First-principles data

| Formula | Symmetry | System | Method | Remark | Average DOS within approximately ±0.2 eV of the Fermi level [states/eV per atom] |
|---|---|---|---|---|---|
| LaPtGa2Al | Imm2 | (100) surface, 8.5 Å film | r2SCAN meta-GGA | doubtful | 0.577 |
| tetragonal IrPdGe(100) surface | P4/nmm, no. 129 | 9.6 Å thin film | WC | - | 0.626 |